Simulation summary

compound; symmetry; case; method; calculated bandgap [eV]; measured
GaP; R-3m; -; HSE03; 1.29; GaP (phase not stated): band gap 2.3 eV (rounded value)
Sc5GaN6; P4/mmm; (001) plane strained biaxially by +2%; DFT-HSE06; 1.09; -
NaNbS2; P6_3/mmc; -2.25% equibiaxial strain in (0001), other strain components zero; HSE06@PBE; 1.10; -
Sc2InN3; P-3m1; +2% uniaxial strain along [0001], other dimensions held; DFT-r2SCAN; 1.32; -